Simulation summary

diamond cubic Sn | LDA (VWN) (remark: doubtful) | density of states within about 0.2 eV of the Fermi level 0.080 states/eV per atom
Si2N2O [Cmc21], at 5 GPa | PBE+D3 | calculated band gap 6.15 eV
TiPtAl2 [Fm-3m, no. 225] | PET-OMat-S (machine-learned potential) | shear modulus (Hill average) 40.63 GPa | Young's modulus (Hill average) 110.9 GPa | elastic constant C11 177.0 GPa | elastic constant C12 117.0 GPa | elastic constant C44 49.74 GPa | Poisson's ratio (Hill average) 0.365
ordered Ga0.2Al0.8As [Cm, no. 8] | PET-MAD-S 1.6+D3(BJ) (machine-learned potential) | elastic Debye temperature 367.7 K